Simulation summary

According to r2SCAN+rVV10, a-C78H22 (2.392 g/cm3) (remark: a learned potential made the glass) has an elastic modulus of 317 GPa, an average number of nearest neighbors per atom of 3.36, an average nearest-neighbor bond length of 1.471 Å, a formation energy E_f of 0.379 eV atom⁻¹ and a scalar pressure of 9.1 GPa.
At the r2SCAN+rVV10 level, a-Si58B42 (2.311 g/cm3) (remark: a learned potential made the glass) shows an elastic modulus of 141 GPa, an average number of nearest neighbors per atom of 4.62, an average nearest-neighbor bond length of 2.087 Å, a formation energy E_f of 0.305 eV atom⁻¹ and a scalar pressure of -2.7 GPa.
According to r2SCAN+rVV10, a-Si70N19H11 (2.304 g/cm3) (remark: a learned potential made the glass) has an elastic modulus of 118 GPa, an average number of nearest neighbors per atom of 3.77, an average nearest-neighbor bond length of 2.159 Å, a formation energy E_f of -0.141 eV atom⁻¹ and a scalar pressure of -1.3 GPa.
At the r2SCAN+rVV10 level, amorphous B52Si37H11 at 2.140 g/cm³ (remark: a learned potential made the glass) shows an elastic modulus of 136 GPa, an average number of nearest neighbors per atom of 5.09, an average nearest-neighbor bond length of 1.983 Å, a formation energy E_f of 0.211 eV atom⁻¹ and a scalar pressure of -1.9 GPa.
At the r2SCAN+rVV10 level, a-Si74H26 (2.162 g/cm3) (remark: a learned potential made the glass) shows an elastic modulus of 91.0 GPa, an average number of nearest neighbors per atom of 4.00, an average nearest-neighbor bond length of 2.334 Å, a formation energy E_f of 0.208 eV atom⁻¹ and a scalar pressure of 2.9 GPa.
According to r2SCAN+rVV10, a-B51H28N21 (2.017 g/cm3) (remark: a learned potential made the glass) has an elastic modulus of 172 GPa, an average number of nearest neighbors per atom of 4.42, an average nearest-neighbor bond length of 1.644 Å, a formation energy E_f of -0.378 eV atom⁻¹ and a scalar pressure of 4.9 GPa.
According to r2SCAN+rVV10, a-C35H28Si27O10 (2.338 g/cm3) (remark: a learned potential made the glass) has an elastic modulus of 158 GPa, an average nearest-neighbor bond length of 1.812 Å, a formation energy E_f of -0.378 eV atom⁻¹ and a scalar pressure of 0.32 GPa.
At the r2SCAN+rVV10 level, a-C60Si40 (2.360 g/cm3) (remark: a learned potential made the glass) shows an elastic modulus of 203 GPa, an average nearest-neighbor bond length of 1.845 Å, a formation energy E_f of 0.434 eV atom⁻¹ and a scalar pressure of -6.3 GPa.
According to r2SCAN+rVV10, amorphous Si66N29C5 at 2.578 g/cm³ (remark: a learned potential made the glass) has an elastic modulus of 167 GPa, an average nearest-neighbor bond length of 2.035 Å, a formation energy E_f of -0.349 eV atom⁻¹ and a scalar pressure of -2.6 GPa.
At the r2SCAN+rVV10 level, a-Si63H37 (2.088 g/cm3) (remark: a learned potential made the glass) shows an elastic modulus of 77.6 GPa, an average number of nearest neighbors per atom of 4.00, an average nearest-neighbor bond length of 2.321 Å, a formation energy E_f of 0.209 eV atom⁻¹ and a scalar pressure of 4.6 GPa.
According to r2SCAN+rVV10, a-C60H23Si9O8 (2.259 g/cm3) (remark: a learned potential made the glass) has an elastic modulus of 176 GPa, an average number of nearest neighbors per atom of 3.24, an average nearest-neighbor bond length of 1.549 Å, a formation energy E_f of -0.0869 eV atom⁻¹ and a scalar pressure of 4.5 GPa.
At the r2SCAN+rVV10 level, amorphous C71H29 at 2.897 g/cm³ (remark: a learned potential made the glass) shows an elastic modulus of 616 GPa, an average number of nearest neighbors per atom of 3.80, an average nearest-neighbor bond length of 1.500 Å, a formation energy E_f of 0.372 eV atom⁻¹ and a scalar pressure of 35 GPa.
According to r2SCAN+rVV10, a-Si73H27 (1.958 g/cm3) (remark: a learned potential made the glass) has an elastic modulus of 68.9 GPa, an average number of nearest neighbors per atom of 3.98, an average nearest-neighbor bond length of 2.348 Å, a formation energy E_f of 0.208 eV atom⁻¹ and a scalar pressure of 0.61 GPa.
At the r2SCAN+rVV10 level, a-N38H32Si30 (2.204 g/cm3) (remark: a learned potential made the glass) shows an elastic modulus of 98.5 GPa, an average nearest-neighbor bond length of 1.742 Å, a formation energy E_f of -0.730 eV atom⁻¹ and a scalar pressure of 0.084 GPa.
According to r2SCAN+rVV10, a-C90Si10 (3.203 g/cm3) (remark: a learned potential made the glass) has an elastic modulus of 582 GPa, an average number of nearest neighbors per atom of 3.80, an average nearest-neighbor bond length of 1.608 Å, a formation energy E_f of 0.602 eV atom⁻¹ and a scalar pressure of 11 GPa.
According to r2SCAN+rVV10, a-Si54H46 (1.951 g/cm3) (remark: a learned potential made the glass) has an elastic modulus of 63.1 GPa, an average number of nearest neighbors per atom of 4.00, an average nearest-neighbor bond length of 2.322 Å, a formation energy E_f of 0.176 eV atom⁻¹ and a scalar pressure of 4.1 GPa.
According to r2SCAN+rVV10, a-Si81H7N7C5 (2.258 g/cm3) (remark: a learned potential made the glass) has an elastic modulus of 113 GPa, an average number of nearest neighbors per atom of 3.90, an average nearest-neighbor bond length of 2.256 Å, a formation energy E_f of 0.146 eV atom⁻¹ and a scalar pressure of -1.4 GPa.
At the r2SCAN+rVV10 level, amorphous Si61N25C14 at 2.700 g/cm³ (remark: a learned potential made the glass) shows an elastic modulus of 199 GPa, an average nearest-neighbor bond length of 1.988 Å, a formation energy E_f of -0.288 eV atom⁻¹ and a scalar pressure of -3.0 GPa.
According to r2SCAN+rVV10, a-C38Si30N22O10 (2.655 g/cm3) (remark: a learned potential made the glass) has an elastic modulus of 207 GPa, an average number of nearest neighbors per atom of 3.24, an average nearest-neighbor bond length of 1.683 Å, a formation energy E_f of -0.556 eV atom⁻¹ and a scalar pressure of -1.8 GPa.
According to r2SCAN+rVV10, a-B54Si28H18 (1.640 g/cm3) (remark: a learned potential made the glass) has an elastic modulus of 74.6 GPa, an average number of nearest neighbors per atom of 5.24, an average nearest-neighbor bond length of 1.937 Å, a formation energy E_f of 0.188 eV atom⁻¹ and a scalar pressure of -1.4 GPa.
At the r2SCAN+rVV10 level, a-Si88N7C5 (2.356 g/cm3) (remark: a learned potential made the glass) shows an elastic modulus of 131 GPa, an average nearest-neighbor bond length of 2.265 Å, a formation energy E_f of 0.140 eV atom⁻¹ and a scalar pressure of -1.9 GPa.
At the r2SCAN+rVV10 level, a-Si91O9 (2.405 g/cm3) (remark: a learned potential made the glass) shows an elastic modulus of 118 GPa, an average nearest-neighbor bond length of 2.276 Å, a formation energy E_f of -0.122 eV atom⁻¹ and a scalar pressure of 2.2 GPa.
At the r2SCAN+rVV10 level, a-Si94H6 (2.215 g/cm3) (remark: a learned potential made the glass) shows an elastic modulus of 108 GPa, an average nearest-neighbor bond length of 2.361 Å, a formation energy E_f of 0.263 eV atom⁻¹ and a scalar pressure of -0.50 GPa.
According to r2SCAN+rVV10, a-Si40N31C29 (2.470 g/cm3) (remark: a learned potential made the glass) has an elastic modulus of 188 GPa, an average number of nearest neighbors per atom of 3.39, an average nearest-neighbor bond length of 1.785 Å, a formation energy E_f of -0.261 eV atom⁻¹ and a scalar pressure of -6.3 GPa.